r²SCAN+rVV10 run on (101)-oriented alpha-cristobalite SiO2 with 4.9 Q3 Si-OH surface sites per nm², band of the O-H stretch of OH bonded to Hf (the higher in wavenumber of 2 such; one mode per cell) at the reacting site after the step O-HfCl2(OH)* + H2O → O-HfCl(OH)2* + HCl (earlier: HfCl4 binds at O-H and loses Cl as HCl, then H2O replaces the grafted group's Cl with OH, releasing HCl), 1.6 nm² supercell (remark: not checked against measurements; the product may have lower forms) finished: infrared band strength per cell for out-of-plane polarisation = 97 km/mol